amorphous SiO2 surface carrying 4.1 × 10¹⁴ OH/cm², band of the Si-O stretch of OH bonded to Si (mixed with the motion of the slab's own bonds; 3 modes per cell) at the reacting site before the step O-H* + SiMe3Cl → O-SiMe3* + HCl, slab model with a cell area of 1.5 nm²
functional: r2SCAN+rVV10
remark: not checked against measurements; one small patch, and a learned potential made the glass
per-cell infrared absorption intensity for light polarized normal to the surface: 240 km/mol

Re–Cl bond cleavage on electron attachment to gas-phase ReCl giving Cl⁻ and neutral Re
functional: CCSD(T)//ωB97X-D3(BJ)
remark: not checked against measurements; includes a large, rough spin-orbit shift; a ground state's spin is unsure
thermodynamic threshold (T = 0 K): -0.35 eV